First-principles data

* BaCuNiAs2 (I-4m2): PBE bulk modulus 63 GPa
* ordered InSe0.5S0.5 (#187): PBE+D3(BJ) bulk modulus 30 GPa
* L12 CuPt3: PBEsol bulk modulus 261 GPa
* YSc4N5 (I4/m): PET-MAD-S 1.6 (machine-learned potential) bulk modulus 180 GPa